Calculated properties

amorphous InGaZnO4 of low density (4.75 g/cm³), In atom (bonded to 5 O; 2.68 Å from the defect) at interstitial H (charge -1; as a hydroxyl; nearest metals Zn at 2.6 Å, In at 2.7 Å, Ga at 2.7 Å, Zn at 2.8 Å and Ga at 2.9 Å); r2SCAN (remark: not checked against measurements; a learned potential made the glass; metals trap two of the electrons, and in HSE06 such forms are almost never as stable as charge +1; includes a lasting rearrangement of the glass; without the cell's charged background, about 0.2 eV higher per unit of positive charge; with the core hole its sign may differ); initial-state contribution to the In 1s binding energy shift from the average over In atoms in the defect-free film: 0.10 eV; defect-induced initial-state shift in the In 1s binding energy of the same atom: -0.61 eV
free-standing InSe monolayer with Cd at the In site; r2SCAN+rVV10; stable defect charge q (E<sub>F</sub> = midgap): -1 e
Rh (Fm-3m), free-standing 1.76 nm thick (111) film, 8 atomic layers, with 8 N atoms/nm² adsorbed in an ordered layer on the top face, 300 K, current along [10-1]; PBEsol on rescaled r2SCAN geometries (remark: not checked against measurements; functionals differ widely on its moments; for the clean film: the relaxation wasn't fully converged); ballistic conductance ratio G/G<sub>clean</sub> (same crystallographic direction): 0.862
an extra Li atom in amorphous SiOₓ with x = 1.5, charge +1, mean over cells' lowest sites; r2SCAN (remark: the glass is a bond-switching model); net spin moment: 0 μ_B
Si dangling bond (back-bonded to two Ge and one Si) near the HfO<sub>2</sub>/SiO<sub>2</sub>/Si<sub>0.75</sub>Ge<sub>0.25</sub>(001) interface with Si<sub>0.75</sub>Ge<sub>0.25</sub> strained to Si, 0.6 Å into the Si0.75Ge0.25 from interface 4, the lower (001) face of Si0.75Ge0.25 against SiO2, total charge 0, reaction: Si• + H2 → Si-H + H; HSE06 + transition-state theory with a kT/h prefactor (remark: one path at one site in one model; the released atom ends up bonded, not free; an end point may not be fully relaxed; more than one step, with one saddle converged; this method missed its lab check); log₁₀ of the forward reaction rate (s⁻¹) including zero-point energy at 125 °C: 1.8; log₁₀ of the forward reaction rate (s⁻¹) including zero-point energy at 400 °C: 6.6
pair of neutral Ca and Te atoms in vacuum, lowest-lying state found, unrestricted orbitals; scalar-relativistic LDA (remark: unlike r2SCAN's); number of excess majority-spin electrons at a distance of 0.35 Å: 0.00; number of excess majority-spin electrons at a distance of 1.4 Å: 0.00
cluster of 2 Mo atoms on Ta(110), putative global minimum, unreacted with the surface; RPBE (remark: the same calculation in r2SCAN+rVV10 missed its lab check); average adatom–adatom binding energy per atom of the cluster, isolated-adatom reference (positive = attractive): 0.22 eV; reaction energy for cluster(N) → cluster(N−1) + isolated adatom, all adsorbed: 0.44 eV; formation energy per metal atom (reference: bulk metal): 0.73 eV; E<sub>bind</sub> per atom, free-atom reference (positive = stable): 4.92 eV
free-standing (001) slab of antipolar orthorhombic (Pbca) ZrO<sub>2</sub> with 6 cation layers, ε<sub>∥</sub> = -3% (biaxial), both faces clean, (hkl) in the 10.1 × 5.3 × 5.1 Å setting; r2SCAN+rVV10 (remark: not checked against measurements; the k-mesh can miss a band edge); electron affinity E<sub>vac</sub> − E<sub>C</sub> (bulk E<sub>C</sub>, avg. of both faces): 2.84 eV
intralayer O interstitial in free-standing monolayer 2H-WSe<sub>2</sub>; r2SCAN+rVV10; stable defect charge q (E<sub>F</sub> = midgap): 0.00 e
3C-SiC, hydrogen–vacancy complex (H<sub>i</sub>–Va<sub>Si</sub>), 3C polytype, charge -1, spin 1, about C3v symmetry, nucleus: C with 4 Si at 1.87 to 1.91 Å, 2.97 Å from the atom with the most spin, mean of 3 alike; r2SCAN on HSE06 geometries; net spin within the atom's Voronoi cell: 0.025 electrons
gaseous AuH, name: gold monohydride; ωB97M-V//ωB97X-D3(BJ); energy change of the cation on relaxation from the neutral geometry: 0.00 eV; energy change of the anion on relaxation from the neutral geometry: -0.06 eV
gaseous HfCp(OMe), name: (cyclopentadienyl)(methoxo)hafnium; ωB97X-D3(BJ); zero-point vibrational energy (ZPVE): 3.415 eV
C (Fd-3m), Cl on C's site, charge +1, spin 1, about C2v symmetry, nucleus: Cl with 4 C at 1.69 to 2.03 Å, part of the defect, 2.03 Å from the atom with the most spin; HSE06 (remark: the sign means little, as η is near 1); C<sub>Q</sub>(³⁵Cl): 53.6 MHz; EFG asymmetry parameter η: 0.93
amorphous indium gallium zinc oxide with an atomic ratio of In:Ga:Zn = 1:4:1, Ga atom (neighbours O at 1.83, 1.83, 1.84 and 1.87 Å; nearest metal Ga at 3.00 Å; 4.42 Å from the defect) at an O vacancy (charge +1; the missing O was bonded to 1 In and 2 Ga; nearest metals In at 1.2 Å, Ga at 2.6 Å, Ga at 3.1 Å, Ga at 3.3 Å and Zn at 3.4 Å); LAK on r2SCAN geometries (remark: not checked against measurements; a learned potential made the glass; the isotropic part lacks core polarization; this form is never the stable one in HSE06); isotropic average Tr(A)/3 of the ⁶⁹Ga hyperfine tensor: 26.7 MHz; ⁶⁹Ga hyperfine tensor principal component with the smallest absolute value: 25.3 MHz; ⁶⁹Ga hyperfine coupling A<sub>yy</sub> (intermediate-magnitude principal value): 25.6 MHz; ⁶⁹Ga hyperfine principal value (largest in magnitude): 29.0 MHz
gaseous PtMe, name: methylplatinum; PBE0-D3(BJ)//ωB97X-D3(BJ) (remark: not checked against measurements); vertical ionization potential: 8.92 eV
the gas-phase dissociative electron attachment e⁻ + SbH2I → SbHI + H⁻; PBE0-D3(BJ)//ωB97X-D3(BJ) (remark: not checked against measurements); reaction threshold energy from thermochemistry at 0 K: 1.99 eV
2H-AlN, carbon-for-nitrogen substitution (C<sub>N</sub>), charge q = 0, spin moment 1 μ<sub>B</sub>, orientationally averaged; PBEsol (partly with r2SCAN force constants) + T-matrix and Boltzmann transport (remark: the same calculation in r2SCAN missed its lab check; leaves out scattering by the defect's spin or reorientation; from a small supercell, whose images affect the defect strongly; rough, as a distortion around the defect is nearly unstable; the force constants are rough; sensitive to a small gap between the defect's levels); defect density required to reduce the lattice thermal conductivity by 10% at room temperature: 7.9e+17 per cm³; defect density required to reduce the lattice thermal conductivity by 50% at room temperature: 3.2e+19 per cm³
diamond cubic Si (Fd-3m), Mo on Si's site, charge -1, spin 1/2, about D2d symmetry, nucleus: Mo with 4 Si at 2.41 Å, part of the defect and with the most spin; DD-PBE0 on HSE06 geometries (remark: not checked against measurements); eQV_zz/h for ⁹⁵Mo: -2.97 MHz
5-layer stack of MoS2 in AbA BcB CaC BcB CbC stacking, stacking sequence read from the bottom up, capital letters denote anions; optB86b-vdW (remark: not checked against measurements); VBM relative to the vacuum level above: -5.477 eV; conduction-band minimum (CBM) measured from the upper-surface vacuum level: -4.508 eV
gas-phase dissociative electron attachment e⁻ + SiMe2(OiPr) → SiMe2⁻ + OiPr; r2SCAN-D4//ωB97X-D3(BJ) (remark: not checked against measurements); reaction threshold energy from thermochemistry at 0 K: 3.27 eV
second transition state in the aqueous cleavage of the Ge-O bond of Ge(OH)2F-OSiH3 (a cluster model of SiGe's oxide) by acid hydrolysis with H3O⁺, 3 further explicit waters, etchant at 1 mol/L, associative path; at this point: 2 H transfers; ωB97M-V/SMD//B3LYP-D4; Ge-O Wiberg bond order (bond to the leaving group): 0.52; intrinsic atomic orbital partial charge on the central germanium atom: 1.79 e; IAO charge q(O) of the leaving atom: -0.94 e
diffusion of the Si self-interstitial in bulk tetragonal MoSi2; r2SCAN (remark: this method missed its lab check); E<sub>m</sub>: 0.42 eV
amorphous indium gallium zinc oxide with an atomic ratio of In:Ga:Zn = 1:2:1, In atom (bonded to 5 O; 2.64 Å from the defect) at interstitial H (charge -1; as a hydroxyl; nearest metals Ga at 2.3 Å, Zn at 2.3 Å, In at 2.6 Å, Ga at 2.8 Å and Ga at 3.0 Å); LAK on r2SCAN geometries (remark: such values missed their lab check, which had only other elements; a learned potential made the glass; it may ionize in a larger cell; metals trap two of the electrons, and in HSE06 such forms are almost never as stable as charge +1); ¹¹⁵In C_Q: 318 MHz
a-SiO<sub>2</sub> (4.1 OH/nm²), reaction benzaldehyde → C7H6O* (in which the surface's O-Si bond parts), cell footprint 1.45 nm²; rev-vdW-DF2//r2SCAN+rVV10 (remark: not checked against measurements; one patch of a glass that a learned potential made; the slab has a lower form); final-state energy with products adsorbed, relative to reactants at infinite separation: -1.21 eV